Calculated properties

| Crystal | System | Functional | Remark | Result |
|---|---|---|---|---|
| *NH$_{2}$CH$_{2}$CH$_{2}$N → *NHCH$_{2}$CH$_{2}$N + *H on the Al/Ni-terminated NiAl(110) facet | - | r²SCAN+rVV10//rev-vdW-DF2 | the same calculation in rev-vdW-DF2 missed its lab check | activation barrier from the adsorbed reactant 1.13 eV |
| reaction Rh(cyclo[CCH2CH2CHCHCH2CH2CH])(acac)* → Rh(acac)* + cyclo[CCH2CH2CHCHCH2CH2CH]* on Rh(211) | acac: acetylacetonate | rev-vdW-DF2 | this method missed its lab check; the barrier may be far too high, as the path may not begin at the reactant's lowest pose; DFT didn't follow the whole path | activation barrier from the adsorbed reactant 0.85 eV |
| reaction Ni(CH2CCH2)(Cp)* → Ni(Cp)* + CH2CCH2* on Ni-terminated δ-Ni2Si(100) (axes b < a < c) | - | r²SCAN+rVV10//rev-vdW-DF2 | the same calculation in rev-vdW-DF2 missed its lab check | activation barrier from the adsorbed reactant 0.28 eV |
| C$_{2}$H$_{2}$(ads) → 2 CH(ads) on Mo(321) | - | RPBE//rev-vdW-DF2 | - | activation barrier from the adsorbed reactant 1.46 eV; energy of the transition state relative to the gas-phase reactant -1.69 eV |